[rev-vdW-DF2 with HSE06 band edges] diarsenic triselenide (space group No. 12), Ge replacing As (GeAs), 4i site, CN = 6 (Se), d_avg = 2.68 Å, each μ equal to that of the pure element (remark: not checked against measurements): E_form (EF at midgap) = 0.02 eV, favoured charge state with the Fermi energy at the middle of the band gap = -1 e
[r2SCAN with HSE06 band edges] alpha-aluminum(III) oxide (space group No. 167), P at an interstitial site (P_i), chemical potentials referenced to the elemental phases (remark: a lower state may be missing; not converged with the cell's size; an unsure finite-size correction; not checked against measurements): E_form (EF at midgap) = 7.53 eV, favoured charge state with the Fermi energy at the middle of the band gap = 3 e
[r2SCAN+rVV10 with HSE06 band edges] monoclinic diarsenic tritelluride, I replacing Te (ITe), 4i site, CN = 3 (As), d_avg = 2.82 Å, each μ equal to that of the pure element (remark: a lower state may be missing; not checked against measurements): E_form (EF at midgap) = 0.19 eV, favoured charge state with the Fermi energy at the middle of the band gap = 1 e
[r2SCAN with HSE06 band edges] YAG (yttrium aluminium garnet) (space group No. 230), Hf replacing Y (HfY), chemical potentials referenced to the elemental phases (remark: not checked against measurements): E_form (EF at midgap) = 0.28 eV, favoured charge state with the Fermi energy at the middle of the band gap = 1 e
[r2SCAN with HSE06 band edges] bixbyite yttrium sesquioxide, Nb replacing Y (NbY), 8a site, 6-fold coordinated by O, average neighbour distance 2.28 Å, with elemental reservoirs (remark: not checked against measurements): E_form (EF at midgap) = 1.90 eV, favoured charge state with the Fermi energy at the middle of the band gap = 2 e
[DFT-HSE06] wurtzite zinc monoxide, Co replacing Zn (CoZn), chemical potentials referenced to the elemental phases (remark: a hybrid suits this metal reservoir poorly; not checked against measurements): E_form (EF at midgap) = 0.01 eV, favoured charge state with the Fermi energy at the middle of the band gap = 0.00 e, defect formation energy of the +1 charge state for EF at the valence band edge = -1.07 eV, defect formation energy of the 0 charge state for EF at the valence band edge = 0.01 eV
[rev-vdW-DF2 with HSE06 band edges] zinc-blende gallium monoarsenide (space group No. 216), I replacing As (IAs), chemical potentials referenced to the elemental phases (remark: not converged with the cell's size; not checked against measurements): E_form (EF at midgap) = 1.74 eV, favoured charge state with the Fermi energy at the middle of the band gap = 2 e
[rev-vdW-DF2 with HSE06 band edges] CuAu-ordered GaAlAs2 (space group No. 115), Cu at an interstitial site (Cu_i), chemically ordered alloy, elemental reservoirs (Δμi = 0 for all species) (remark: a lower state may be missing; not checked against measurements): E_form (EF at midgap) = 1.50 eV, favoured charge state with the Fermi energy at the middle of the band gap = 1 e